With PBEsol+D3(BJ), we obtain for Au₂BiIn₂ (Cmc2₁) a density of states within about 0.2 eV of the Fermi level of 0.315 states/eV per atom.
With r2SCAN, we obtain for a Cu₂Pt(101̄0) slab (P3̄m1) (6.9 Å film) a density of states within about 0.2 eV of the Fermi level of 0.545 states/eV per atom.